Computed values

1. bare W(110) versus hydroxylated wurtzite ZnO(0001), with 5.6 bridging OH per nm², initial uptake of tetrakis(dimethylamido)hafnium after the inhibitor (dimethylamino)trimethylsilane (100 Pa; a full layer wherever it stays), partial pressure of the precursor: 10 Pa: transition-state theory on optB88-vdW//r²SCAN+rVV10 (no better than guessing on published processes) (remark: r2SCAN+rVV10 missed its lab check on sticking probabilities; first steps on ideal surfaces, not a film's selectivity; this approach missed its lab check on selectivity; uptake on W(110) may be too high) log10 uptake rate on W(110) minus log10 uptake rate on ZnO at 350 °C -10.9